First-principles data

When a (10-17) slab of ilmenite CdTiO3 in R-3 is calculated with r2SCAN+rVV10, the surface energy is 1.11 J/m2.
We ran r2SCAN on a (130) slab of Ti4N5 in I4/m and found that its surface energy is 1.27 J/m2.
We ran r2SCAN on the (20-1) surface of ThTa2O7 in C2/m and found that its surface energy is 0.93 J/m2.
We ran r2SCAN+rVV10 on a (110) slab of CsYI4 in C2/c and found that its surface energy is 0.05 J/m2.
When a (331) slab of V3Cr3C in Fd-3m (NM calculation) is calculated with r2SCAN, the surface energy is 3.32 J/m2.
When a (21-32) slab of Ta5Si3N in P63/mcm is calculated with PBEsol, the surface energy is 2.56 J/m2.
We ran r2SCAN on a (101) slab of L10 CuAu and found that its surface energy is 1.12 J/m2.
When a (0001) slab of Mg2CdTeO6 in R3 is calculated with r2SCAN, the surface energy is 0.84 J/m2.
We ran r2SCAN on a (101) slab of Zr4HO in I41md and found that its surface energy is 1.70 J/m2.
We ran r2SCAN on a (104) slab of Fe2CoPt4Cu in P4mm and found that its surface energy is 1.83 J/m2.
We ran r2SCAN+rVV10 on the (10-17) surface of As3Te4 in R-3m and found that its surface energy is 0.25 J/m2.
We ran r2SCAN on a (010) slab of V2Mo13 in P-1 and found that its surface energy is 3.37 J/m2.